hybrid DFT (HSE06) gives a near-interface Si dangling bond with two O and one Si back-bonds at SiO2 on Si(001) (model 2) (0.9 Å into the amorphous SiO2 from interface 1, total charge 0, reaction: Si-H + HCl → Si-Cl + H2) (remark: one path at one site in one model; not checked against measurements) an energy of the initial state relative to the neutral passivated site alone and HCl in the gas of 0.11 eV, an energy of the transition state relative to the neutral passivated site alone and HCl in the gas of 1.65 eV, an energy of the final state relative to the neutral passivated site alone and HCl in the gas of 0.22 eV and a reaction energy from separated reactants to separated products of -0.54 eV.
DFT (r2SCAN) gives DB_Si (Ge2O back-bond configuration) near the Si0.75Ge0.25(001)/SiO2/HfO2 interface (Si0.75Ge0.25 at the in-plane lattice constant of Si) (0.4 Å into the Si0.75Ge0.25 from interface 4, the lower (001) face of Si0.75Ge0.25 against SiO2, total charge 0, reaction: among the atoms of Si-H + HCl, a step that breaks Si-H, O-H and Hf-Cl and forms Si-Cl and H-H) (remark: one path at one site in one model; not checked against measurements) an energy of the initial state relative to the neutral passivated site alone and HCl in the gas of -1.63 eV and a reaction energy from separated reactants to separated products of -0.90 eV.